DFT results

When MgPt5Al4 (P4/mmm) is calculated with r²SCAN-L, the formation energy is -0.91 eV/atom.
We ran DFT (PBEsol) on MnFeSn2 (P4/mmm) (remark: not the ground state) and found that its formation energy is 0.27 eV/atom.
We ran DFT (PBEsol) on ScRhPtSn (I-4m2) and found that its formation energy is -0.91 eV/atom.
When Ti3VAl2N2 (P-3m1) (P-3m1 configuration, 17% heteroatomic pairs) is calculated with MACE-MPA-0 (machine-learned potential), the formation energy is -1.08 eV/atom.
When TaWS4 (P-6m2) is calculated with r²SCAN+D3(BJ), the formation energy is -1.10 eV/atom.
When Pb2Cd2HgSe5 (Cm) is calculated with hybrid DFT (HSE06), the formation energy is -0.51 eV/atom.
When W6InSn (Pm-3) is calculated with hybrid DFT (HSE06) (remark: doubtful: it includes the strain energy of another functional's geometry), the formation energy is 0.41 eV/atom.
We ran r²SCAN+rVV10 on Ge4SeTe3 (Pmc21) and found that its formation energy is -0.06 eV/atom.